Crystal; Symmetry; System; Functional; Remark; Result; experiment
BeCdTe3Zn; P3m1; neutral Te-on-Cd antisite defect, supercell of 24 atoms; mBJ; -; "calculated maximum gap around the Fermi energy 0.828 eV; calculated energy of the lowest unoccupied state relative to the highest occupied state 0.828 eV"; -
Fe3Si; Fm-3m; Hf substituting for Fe (next to 4 Fe and 4 Si), 1 in 24; r²SCAN; -; "average DOS within approximately ±0.4 eV of the Fermi level 0.670 states/eV per atom; spin polarisation near the Fermi level -44.43 %; total spin magnetic moment of the cell 51.71 μB; max. atomic spin moment m_s 2.765 μB"; -
As2InP4Se12Tl; P1; -; MACE-MPA-0 (machine-learned potential); -; volume 30.5 Å3/atom; -
ZrS3; P21/m; Ag substituting for Zr, 1 in 8; LDA; doubtful: it includes the strain energy of another functional's geometry; substitution energy E_sub 7.01 eV; -
(110)-oriented AlAs3In5Sb3 surface; Amm2; film thickness 8.2 Å; PBEsol; -; average DOS within approximately ±0.2 eV of the Fermi level 0.311 states/eV per atom; -
Sc2SiZn3; Fmmm; -; r²SCAN; -; "lattice constant a 6.517 Å; lattice constant b 8.447 Å; lattice parameter c 14.61 Å"; -
(010)-oriented CdHgTe4Zn2 surface; Cm; film thickness 6.6 Å; HSE12; -; calculated direct band gap 2.692 eV; -
CaGa2In2; I4/mmm; -; PET-OMat-S (machine-learned potential); -; volume 24.8 Å3/atom; -
CdI2; P-3m1; two-dimensional crystal, 4 monolayers; HSE03; -; calculated energy band gap 3.12 eV; bulk CdI2 (phase not stated): band gap 3.1 eV (bulk)
Ga5InS6; P3m1; Zn substitutional on In, site fraction 1/4; HSE06+D3(BJ); doubtful; total spin magnetic moment of the cell 1 μB; -
O7Sn2Sr3; Cmcm; P substitutional on O (site 2 of 4), site fraction 1/14; PBEsol; doubtful; "total spin magnetic moment of the cell 0.498 μB; max. atomic spin moment m_s 0.157 μB"; -
In3Al5PAs7; Cm; Zn substituting for Al (site 2 of 5), 1 in 15; HSE06; -; "calculated maximum gap around the Fermi energy 1.394 eV; calculated energy of the lowest unoccupied state relative to the highest occupied state 0.000 eV"; -
N2Sc3Sn; P6_3/mmc; neutral Sc-on-Sn antisite defect, supercell of 36 atoms; r2SCAN+SOC; -; average DOS within approximately ±0.4 eV of the Fermi level 0.380 states/eV per atom; -
VTaC2; C2/m; -; PBEsol; without LO-TO splitting; highest-frequency Γ mode without LO–TO splitting 759 cm⁻¹; -
Ge2Sb4Se3Te5; R3m; Sn substituting for Sb (site 1 of 4), 8.33% Sn; rVV10; -; "lattice constant a 4.250 Å; lattice parameter c 82.25 Å; ⟨d⟩ from the doped site to its 6 NNs 3.161 Å; change in average atomic volume -0.017 %"; -
AgBaGaMg; R3m; neutral Ba interstitial, supercell of 32 atoms; PBEsol+D3(BJ); -; average DOS within approximately ±0.4 eV of the Fermi level 0.632 states/eV per atom; -
Ba2FeTaO6; Fm-3m; Ni substituting for Fe, 1 in 4; HSE06; "not the ground state; doubtful"; calculated maximum gap around the Fermi energy 2.039 eV; -
Ag5Al10Cd; Cm; far configuration; PBEsol; doubtful: the cells may differ in a second way, such as a distortion that only some of them made, so their differences needn't come from the stated change; pair binding energy (negative = bound) -0.138 eV; -
IrLa4PdTe2; P2/m; neutral C interstitial, supercell of 32 atoms; r2SCAN+SOC; -; average DOS within approximately ±0.4 eV of the Fermi level 0.548 states/eV per atom; -
(010)-oriented Ba2CuZn surface; Amm2; film thickness 14.0 Å; r²SCAN; -; work function φ 2.56 eV; -
Ag4BaCa2La; R-3m; neutral La-on-Ag antisite defect (next to 6 Ag, 3 Ba, 4 Ca and 1 La), 32-atom host supercell, chemical potentials taken from the elemental phases; r²SCAN; -; formation energy E_f 1.63 eV; -
GdCuO2; -; (11-20) film, about 7 Å thick (on the ordered crystal's own axes); HISS; -; conduction band minimum below the vacuum level 1.30 eV; -
FePTi; P-62m; -; r2SCAN+SOC; -; average DOS within approximately ±0.4 eV of the Fermi level 0.652 states/eV per atom; -
CuAu-type NiPt; -; Cr substitutional on Pt, site fraction 1/16; PBEsol; doubtful; substitution energy E_sub -0.10 eV; -